formula, space group, system, method, remark, result
"ClF3 on a Si0.5Ge0.5(100) slab with Si-bound OH and Ge-bound H on each dimer, on alternating sides of the row", -, "coverage 0.82 per nm², intact", ωB97M-V//r2SCAN+rVV10, "not checked against measurements; one random arrangement of the alloy; at best metastable, as a reacted form is lower in r2SCAN+rVV10", "adsorption energy, negative when adsorption is favourable -0.02 eV"
conversion of the ring species cyclo[CH2CH2CH2CH2CH2CH2CHCH]* to cyclo[CH2CH2CH2CHCH2CH2CHCH]* with release of H* onto Ir(211), -, -, rev-vdW-DF2, not checked against measurements, ΔE of reaction with adsorbates at infinite separation -0.34 eV
amorphous sp²-bonded BN, -, "one Kr atom, at one cell's bottleneck, in a ring of 7 B and 7 N atoms, centred 0.92 Å from the nearest atom of the undisturbed glass, closest contact Kr to B 1.93 Å", r2SCAN+rVV10, not checked against measurements; the glass is a bond-switching model; bonds of the glass change, "activation energy for permeation, from the gas phase to the top of the easiest path through the glass 6.45 eV; overall diffusion barrier along the optimal minimum-energy path (MEP) through the glass, referenced to the lowest-energy site 6.71 eV; permeation-barrier zero-point correction ΔE_ZPE 0.03 eV"
the gas-phase dissociative ionization e⁻ + IrF → Ir + F⁺ + 2 e⁻, -, -, r2SCAN-D4//ωB97X-D3(BJ), "not checked against measurements; includes a large, rough spin-orbit shift", thermochemical threshold at 0 K 21.84 eV
"atomic H adsorbed on chlorinated monoclinic HfO2(-111), with 2.3 terminal Cl and 6.9 bridging Cl per nm²", -, coverage 0.76 per nm², r2SCAN+rVV10, -, net charge of the adsorbed species by Bader partitioning 0.37 e; E_vac(after adsorption) − E_vac(before adsorption) -0.26 eV; absolute net spin population of the adsorbate from Hirshfeld analysis 0.00 μ_B
cuprite copper(I) oxide, -, "(Cl_O + H_i) complex, in its lowest form at each charge", HSE06, the supercell may bias an open shell's anisotropy; not checked against measurements, "Fermi level above EV at which the stable charge state changes between 0 and -1, for a hydrostatic volume change of -1.5% 1.792 eV; charge transition level ε(0/-1) relative to the VBM at -2% biaxial strain in the (001) plane, most favorable defect orientation 1.780 eV; CTL (0/-1) from the valence band edge at -1% strain, [110] uniaxial loading, most favourable orientation 1.854 eV; CTL (0/-1) from the valence band edge at +1% strain, [110] uniaxial loading, most favourable orientation 1.886 eV"
amorphous In-Ga-Zn oxide (In:Ga:Zn = 5:1:3), -, "In atom (bonded to 5 O and 2 H; to 5 O without the defect; 2.26 Å from the defect) at an O vacancy holding two H (charge 0; as two H on metals; the missing O was bonded to 3 In and 1 Ga; nearest metals Ga at 1.9 Å, In at 2.3 Å, In at 2.3 Å, In at 2.4 Å and In at 3.5 Å)", r²SCAN, "such values missed their lab check, which had only other elements; a learned potential made the glass", ¹¹⁵In NQCC (C_Q) -289 MHz; EFG asymmetry parameter η 0.39
NdAlO3 in the hexagonal 4H structure, -, "stress-free, space group P31c", r2SCAN+rVV10, not checked against measurements; the 4H hexagonal cell's phonons weren't tested, lattice constant along the shortest axis 5.335 Å; middle lattice parameter 5.335 Å; maximum lattice parameter 8.802 Å; V_cell/Z 54.24 Å³; largest deviation of an atom from its ideal position 0.29 Å
aqueous cleavage of the Si-N bond of Si(OPO(OH)2)(OH)2-NHSiH3 (a cluster model of nitride in phosphoric acid) by H3PO4, -, "3 further explicit waters, etchant at 1 mol/L, associative path", ωB97M-V/SMD//B3LYP-D4, this method missed its lab check, "ΔEel(separated reactants → reactant complex) -73.1 kJ mol⁻¹; E_elec rel. to isolated reactants (TS1, Si-O formation, 2 × H transfer) -69.3 kJ mol⁻¹; Eel(adduct intermediate) − Eel(separated reactants) -113.3 kJ mol⁻¹; electronic energy of the silicon–nitrogen bond cleavage transition state (TS2) referenced to the infinitely separated reactants -77.3 kJ mol⁻¹; electronic energy of the post-reaction complex with respect to the separated reactants -145.0 kJ mol⁻¹"
interstitial hydrogen in amorphous indium gallium oxide (In:Ga = 1:2), -, 180-atom sample no. 1, HSE06 + transition-state theory with r2SCAN prefactors, "a learned potential made the glass; the activation energy is too high, to judge by measurements", "log10(D [cm²/s]) (q = +1, T = 100 °C) -20.5; log10(D [cm²/s]) (q = +1, T = 200 °C) -16.4; log10(D [cm²/s]) (q = +1, T = 300 °C) -13.7; log10(D [cm²/s]) (q = +1, T = 400 °C) -11.9"
4H-silicon carbide, -, "Si_C, 4H polytype, charge +1, spin 1/2, on the quasi-cubic site of C, about C1 symmetry, nucleus: Si with 3 C at 1.85 to 1.88 Å and 1 Si at 2.20 Å, 2.2 Å from the atom with the most spin", PBEsol on HSE06 geometries, -, Voronoi spin population of the atom 0.064 electrons
an interstitial N2 molecule in amorphous In-Ga-Zn oxide (In:Ga:Zn = 10:1:1), -, "mean over sites beside voids, Fermi level at the conduction band minimum, against N2 gas", r²SCAN, a learned potential made the glass; not checked against measurements; without dispersion, energy of formation for charge state 0 1.12 eV
Si2N2O, Cmc21, "O on N's site next to a vacancy of N, charge 0, atom: Si with 1 O at 1.66 Å, 1 N at 1.80 Å and 2 Si at 2.30 to 2.47 Å, 1.1 Å from the defect", PBEsol ΔSCF on r2SCAN geometries, such values missed their lab check; the frozen core may make Si's shifts 10 to 20% too large, ΔEB(Si 2p) relative to the perfect crystal -0.82 eV
polar Pca2₁ phase of HfO2 with 3.12 cat.% Mg and compensating vacancies on 1.56% of O sites, -, "(001) film at -1% biaxial strain, one quasi-random Hf31MgO63 cell, uniform polarization reversal with oxygen crossing the cation planes, through Pbcm", HSE06 on r2SCAN+rVV10 geometries, not checked against measurements, polarisation switching barrier 183.2 meV per formula unit
interstitial oxygen in amorphous gallium zinc oxide (Ga:Zn = 1:1), -, "at a site where it rests at charge 0 as a peroxide ion, with O bonded to Ga at 1.88 Å, Zn at 1.99 Å, and O bonded to Zn at 1.98 Å, Zn at 1.98 Å, Fermi level at the conduction band minimum, against ½O2", HISS, "a learned potential made the glass; not checked against measurements, and a related check on crystals missed; a single hole may be bound too weakly; one site in one model", energy of formation for charge state -1 -0.13 eV
clean (001) surface of C54-TiSi2, -, "reaction HfCp2Cl2 → Hf(C5H5)Cl2* + C5H5* (with further changes of bonds; HfCp2Cl2 = dichlorobis(cyclopentadienyl)hafnium), 1.57 nm² cell, gas at 10 Pa", transition-state theory on r2SCAN+rVV10, this method missed its lab check on sticking probabilities; a higher saddle may lie on the way; other bonds change too; the saddle may be that of another motion; the slab has a lower form, log10 of the rate constant of the reverse reaction in s⁻¹ at 250 °C 6.9; log10 of the reactive sticking probability at 250 °C 0.0
decomposition of surface-bound CH3N(CH)CH3 to surface-bound CH3N(C)CH3 and hydrogen adatom on Rh(111), -, -, r2SCAN+rVV10//rev-vdW-DF2, the same calculation in rev-vdW-DF2 missed its lab check; the slab's lower magnetic state isn't used, forward activation barrier from the adsorbed reactant 0.44 eV
"Co–Br pair (neutral atoms, isolated)", -, "lowest electronic state found, the interaction energy over the bare nuclei's repulsion", scalar-relativistic r2SCAN, not checked against measurements, screening function Φ(R = 0.25 Å) 0.179; screening function Φ(R = 0.3 Å) 0.141; screening function Φ(R = 0.35 Å) 0.110; screening function Φ(R = 0.4 Å) 0.0857; screening function Φ(R = 0.45 Å) 0.0682; screening function Φ(R = 0.5 Å) 0.0555
SiI3CH2CHCH2 adsorbate on the Ni/Si-terminated NiSi(111) facet, -, -, r2SCAN+rVV10//rev-vdW-DF2, the same calculation in rev-vdW-DF2 missed its lab check, "surface binding energy of the adsorbate, Eb (negative if bound) -2.14 eV; ΔE_form (ref. CH4(g), SiH4(g), HI(g), H2(g)) -1.07 eV"
ruthenium at the Σ13 (510)[001] symmetric tilt boundary of body-centered cubic Mo, -, one solute atom per 0.76 nm², PBEsol, the same calculation in r2SCAN missed its lab check, "segregation energy at the most stable site, relative to a substitutional site in bulk Mo (negative = favorable segregation) -0.82 eV"
aluminum nitride (AlN), -, "Ni_Al, in its lowest form at each charge", r²SCAN, not checked against measurements, "minimum principal component of the elastic dipole tensor for q = 0 (positive = expansive) 1.6 eV; P2 (q = 0), elastic dipole tensor eigenvalue with P1 ≤ P2 ≤ P3 (positive for expansion) 1.6 eV; maximum eigenvalue of the elastic dipole tensor Pij for q = 0 (positive = expansive) 2.2 eV"
HI on clean Co(0001), -, "coverage 1.19 per nm², intact", r2SCAN+rVV10, "this method missed its lab check; at best metastable, as a reacted form is lower in r2SCAN+rVV10", "adsorption energy, negative when adsorption is favourable -0.65 eV"
Cu(100) surface alloy with 25 at.% Cr in the outermost layer, -, -, PBEsol, the added element's arrangement is assumed, workfunction 4.46 eV
Al3Li, Pm-3m, Cl on Al's site, LAK + defect scattering theory, not checked against measurements, residual resistivity per atomic percent in the dilute limit 13.1 μΩ cm per at.%